Q: What does DFT-LDA give for the (10-10) face of hexagonal CdTe (space group P6_3mc, no. 186) (d_slab = 7.9 Å)?
A: The nearest-neighbor distance averaged over all atoms is 2.722 Å, the height difference between the highest and lowest nuclei in the film is 5.779 Å and the separation of the closest pair of atoms is 2.682 Å.

Q: What does GGA-PBE give for the (0001) surface of ScCd3 (space group P63/mmc) (4.9 Å film)?
A: The nearest-neighbor distance averaged over all atoms is 2.991 Å, the height difference between the highest and lowest nuclei in the film is 2.959 Å and the separation of the closest pair of atoms is 2.991 Å.

Q: What does DFT-LDA give for the (11-20) face of AuCu2 (space group P-3m1, no. 164) (d_slab = 5.4 Å)?
A: The nearest-neighbor distance averaged over all atoms is 2.418 Å, the height difference between the highest and lowest nuclei in the film is 4.145 Å and the separation of the closest pair of atoms is 2.347 Å.

Q: What does GGA-PBE give for the (001) face of C54 TiGe2 (space group Fddd, no. 70) (d_slab = 11.0 Å)?
A: The nearest-neighbor distance averaged over all atoms is 2.640 Å, the height difference between the highest and lowest nuclei in the film is 9.092 Å and the separation of the closest pair of atoms is 2.583 Å.

Task: estimate the GGA-PBEsol result for the (10-10) face of ZrN (space group P6_3/mmc, no. 194) (d_slab = 11.0 Å).
Answer: nearest-neighbor distance averaged over all atoms 2.240 Å, height difference between the highest and lowest nuclei in the film 9.476 Å and separation of the closest pair of atoms 2.169 Å

Task: estimate the GGA-PBE result for the (010) face of Zr2PtNi (space group P2_1/m, no. 11) (d_slab = 8.4 Å).
Answer: nearest-neighbor distance averaged over all atoms 2.613 Å, height difference between the highest and lowest nuclei in the film 6.343 Å and separation of the closest pair of atoms 2.571 Å

Q: What does GGA-PBE give for the (11-20) face of wurtzite BeSe (d_slab = 14.6 Å)?
A: The nearest-neighbor distance averaged over all atoms is 2.209 Å, the height difference between the highest and lowest nuclei in the film is 13.02 Å and the separation of the closest pair of atoms is 2.147 Å.

Task: estimate the GGA-PBEsol result for the (11-20) face of ordered Mg0.75Zn0.25S (space group P-6m2, no. 187) (d_slab = 4.2 Å).
Answer: nearest-neighbor distance averaged over all atoms 2.369 Å, height difference between the highest and lowest nuclei in the film 2.484 Å and separation of the closest pair of atoms 2.261 Å

Q: What does DFT-LDA give for the (010) face of Hf2Ti7 (space group Amm2, no. 38) (d_slab = 20.4 Å)?
A: The nearest-neighbor distance averaged over all atoms is 2.652 Å, the height difference between the highest and lowest nuclei in the film is 18.12 Å and the separation of the closest pair of atoms is 2.518 Å.

Task: estimate the GGA-PBE result for the (010) face of herzenbergite (SnS) (d_slab = 6.0 Å).
Answer: nearest-neighbor distance averaged over all atoms 2.510 Å, height difference between the highest and lowest nuclei in the film 3.800 Å and separation of the closest pair of atoms 2.422 Å

Task: estimate the GGA-PBE result for the (010) face of ordered Ga0.25Al0.75P0.25As0.75 (space group Cm, no. 8) (d_slab = 8.0 Å).
Answer: nearest-neighbor distance averaged over all atoms 2.411 Å, height difference between the highest and lowest nuclei in the film 6.623 Å and separation of the closest pair of atoms 2.346 Å

Q: What does GGA-PBEsol give for the (11-20) face of MgSiAs2 (space group P3m1, no. 156) (d_slab = 8.0 Å)?
A: The nearest-neighbor distance averaged over all atoms is 2.361 Å, the height difference between the highest and lowest nuclei in the film is 7.260 Å and the separation of the closest pair of atoms is 2.232 Å.

Task: estimate the DFT-LDA result for the (010) face of ZrGa2-type TiAl2 (d_slab = 6.0 Å).
Answer: nearest-neighbor distance averaged over all atoms 2.689 Å, height difference between the highest and lowest nuclei in the film 4.157 Å and separation of the closest pair of atoms 2.644 Å

Task: estimate the GGA-PBEsol result for the (100) face of TiNbO4 (space group Cmmm, no. 65) (d_slab = 9.9 Å).
Answer: nearest-neighbor distance averaged over all atoms 1.917 Å, height difference between the highest and lowest nuclei in the film 9.118 Å and separation of the closest pair of atoms 1.817 Å

Q: What does GGA-PBEsol give for the (110) face of ordered PbTe0.25S0.25Se0.5 (space group P4mm, no. 99) (d_slab = 12.3 Å)?
A: The nearest-neighbor distance averaged over all atoms is 2.843 Å, the height difference between the highest and lowest nuclei in the film is 9.954 Å and the separation of the closest pair of atoms is 2.694 Å.

Task: estimate the GGA-PBEsol result for the (100) face of Co2HfSi2 (space group I4/mmm, no. 139) (d_slab = 5.5 Å).
Answer: nearest-neighbor distance averaged over all atoms 2.308 Å, height difference between the highest and lowest nuclei in the film 3.997 Å and separation of the closest pair of atoms 2.155 Å

Q: What does GGA-PBEsol give for the (110) face of CoAgAl2 (space group P4mm, no. 99) (d_slab = 6.8 Å)?
A: The nearest-neighbor distance averaged over all atoms is 2.465 Å, the height difference between the highest and lowest nuclei in the film is 4.829 Å and the separation of the closest pair of atoms is 2.301 Å.

Q: What does GGA-PBE give for the (11-20) face of CoAg (space group P-6m2, no. 187) (d_slab = 5.4 Å)?
A: The nearest-neighbor distance averaged over all atoms is 2.438 Å, the height difference between the highest and lowest nuclei in the film is 4.359 Å and the separation of the closest pair of atoms is 2.212 Å.

Task: estimate the GGA-PBEsol result for the (110) face of chalcopyrite CdGeAs2 (d_slab = 16.8 Å).
Answer: nearest-neighbor distance averaged over all atoms 2.473 Å, height difference between the highest and lowest nuclei in the film 15.69 Å and separation of the closest pair of atoms 2.338 Å

Q: What does GGA-PBE give for the (001) face of Pt2Mo-type VNi2 (space group Immm, no. 71) (d_slab = 11.4 Å)?
A: The nearest-neighbor distance averaged over all atoms is 2.512 Å, the height difference between the highest and lowest nuclei in the film is 10.06 Å and the separation of the closest pair of atoms is 2.510 Å.

Task: estimate the GGA-PBEsol result for the (001) face of Cu5Zn2 (space group C2/m, no. 12) (d_slab = 5.8 Å).
Answer: nearest-neighbor distance averaged over all atoms 2.449 Å, height difference between the highest and lowest nuclei in the film 4.802 Å and separation of the closest pair of atoms 2.435 Å

Task: estimate the PBE+D3(BJ) result for an atomically thin sheet of ordered In0.5Ga0.5S (space group R3m, no. 160) (2 monolayers).
Answer: nearest-neighbor distance averaged over all atoms 2.443 Å, thickness excluding van der Waals radii 12.86 Å and average spacing between adjacent layers 7.916 Å

Q: What does GGA-PBEsol give for the (11-20) face of CuPt-ordered In0.5Al0.5P (space group R3m, no. 160) (d_slab = 10.0 Å)?
A: The nearest-neighbor distance averaged over all atoms is 2.392 Å, the height difference between the highest and lowest nuclei in the film is 8.708 Å and the separation of the closest pair of atoms is 2.330 Å.

Q: What does GGA-PBE give for the (110) face of Ti2Nb5 (space group C2/m, no. 12) (d_slab = 4.5 Å)?
A: The nearest-neighbor distance averaged over all atoms is 2.619 Å, the height difference between the highest and lowest nuclei in the film is 3.220 Å and the separation of the closest pair of atoms is 2.589 Å.

Task: estimate the rev-vdW-DF2 result for an atomically thin sheet of VGe2As (space group R3m, no. 160) (layer number N = 1).
Answer: nearest-neighbor distance averaged over all atoms 2.493 Å, thickness excluding van der Waals radii 4.153 Å and lattice parameter a 3.664 Å

Q: What does GGA-PBEsol give for the (100) face of Ruddlesden–Popper KLaTiO4 (d_slab = 9.5 Å)?
A: The nearest-neighbor distance averaged over all atoms is 2.100 Å, the height difference between the highest and lowest nuclei in the film is 7.989 Å and the separation of the closest pair of atoms is 1.720 Å.

Q: What does GGA-PBEsol give for the (001) face of MnFe6 (space group C2/m, no. 12) (d_slab = 7.2 Å) (remark: doubtful)?
A: The nearest-neighbor distance averaged over all atoms is 2.324 Å, the height difference between the highest and lowest nuclei in the film is 5.928 Å and the separation of the closest pair of atoms is 2.296 Å.

Task: estimate the GGA-PBEsol result for the (100) face of AuCu2Sn (space group Ama2, no. 40) (d_slab = 6.5 Å).
Answer: nearest-neighbor distance averaged over all atoms 2.636 Å, height difference between the highest and lowest nuclei in the film 4.935 Å and separation of the closest pair of atoms 2.525 Å

Q: What does GGA-PBE give for the (001) face of ordered Ge0.5Si0.5O2 (space group P2_1/c, no. 14) (d_slab = 4.7 Å)?
A: The nearest-neighbor distance averaged over all atoms is 1.674 Å, the height difference between the highest and lowest nuclei in the film is 4.073 Å and the separation of the closest pair of atoms is 1.629 Å.

Q: What does GGA-PBEsol give for the (001) surface of B20 RuGe (space group P213) (4.8 Å film)?
A: The nearest-neighbor distance averaged over all atoms is 2.391 Å, the height difference between the highest and lowest nuclei in the film is 3.078 Å and the separation of the closest pair of atoms is 2.389 Å.

Task: estimate the r²SCAN result for the (11-20) face of Na2PdC2 (space group P-3m1, no. 164) (d_slab = 8.9 Å).
Answer: nearest-neighbor distance averaged over all atoms 1.895 Å, height difference between the highest and lowest nuclei in the film 6.452 Å and separation of the closest pair of atoms 1.263 Å

Q: What does GGA-PBEsol give for the (010) face of CoNiSi2 (space group Pmc2_1, no. 26) (d_slab = 5.8 Å)?
A: The nearest-neighbor distance averaged over all atoms is 2.210 Å, the height difference between the highest and lowest nuclei in the film is 4.777 Å and the separation of the closest pair of atoms is 2.179 Å.